Computed values

Task: estimate the DFT-r2SCAN result for interstitial H near the Al2O3/GaAs(001) interface, the GaAs being As-terminated (2.4 Å into the GaAs from interface 2, the lower As-terminated (001) face of GaAs against Al2O3, bonded to 1 As at charge +1, bonded to 1 Ga at charge -1) (remark: one site in one model; shallow levels aren't counted; its depth differs with its charge).
Answer: energetically favoured charge state with E_F at the top of the GaAs valence band 1 e and q (E_F at GaAs CBM) -1 e

Q: What does PBE0-D3(BJ)/SMD//B3LYP-D4 give for the aqueous cleavage of the Si-O bond of Si(OSiH3)2(O⁻)-OSiH3 (a cluster model of SiO2 in an alkali) by F⁻ (with 3 extra explicit water molecules and 1 M etchant, via an associative route) (remark: this method missed its lab check; a structure keeps a stray imaginary mode; continuum solvation is poor at so high a charge)?
A: The Δ‡G at 25 °C (greatest increase from the reactants or any preceding local minimum) is 80.6 kJ mol⁻¹ and the log10 k (Eyring, per bond, k in s⁻¹, 25 °C, 1 M etchant) is -1.3.